Simulation summary

| crystal | space group | case | method | remark | result |
|---|---|---|---|---|---|
| 4H-silicon carbide | P6_3mc, hexagonal | C-N pair (C_i–N_i), spin-1/2 defect in the 0 charge state, near-C1 symmetry, 4H host | DD-PBE0 on HSE06 geometries | this charge is never the stable one | net spin on all the C atoms 0.76 electrons; net spin on all the N atoms 0.01 electrons; net spin on all the Si atoms 0.23 electrons |
| intermediate of the gas-phase ligand exchange Ti(N(CH3)2)4 + BH3 → TiH(N(CH3)2)3 + BH2N(CH3)2 | - | singlet, both breaking and forming bonds present | ωB97X-D3(BJ) | - | entropy at 298 K and 1 bar relative to the separated reactants -180.7 J/(mol K); Ti-B distance (additional bond between the two reactants) 2.31 Å; Ti-B Mayer bond order (additional bond between the two reactants) 0.28; Ti-H distance (additional bond between the two reactants) 2.20 Å; Ti-H Mayer bond order (additional bond between the two reactants) 0.12; total Hirshfeld charge on the first reactant's atoms 0.23 e |
| amorphous SiO2 (4.1 OH/nm²) after the reaction O-H* + Ru(PhEt)(Et-chd) → O-Ru(PhEt)(Et-chd·H)* | - | reaction Ru(PhEt)(Et-chd·H)* + H2 → RuH(PhEt)* + Et-chd·H2, supercell area 1.45 nm², p_gas = 10 Pa | transition-state theory on HSE06-D3(BJ)//r²SCAN+rVV10 | not checked against measurements; a higher saddle may lie on the way; a lower path may exist; one patch of a glass that a learned potential made; the precursor's own reaction is doubtful; the slab has a lower form | log10 of the net rate per site in s⁻¹, ignoring competing reactions (150 °C) -2.9; log10 of the net rate per site in s⁻¹, ignoring competing reactions (250 °C) -1.7; log10 of the net rate per site in s⁻¹, ignoring competing reactions (350 °C) -0.9; log10 of the net rate per site in s⁻¹, ignoring competing reactions (450 °C) -0.3 |
| cluster of 5 Co atoms on the bare monoclinic HfO2(-111) surface | - | lowest-energy isomer identified, without surface reaction | DFT (PBEsol) | the same calculation in r2SCAN+rVV10 missed its lab check; rests on an intact structure that is metastable against reacting with the surface | binding energy per atom against isolated adatoms (positive if bound) 1.75 eV; energy to detach one atom as an isolated adatom 2.16 eV |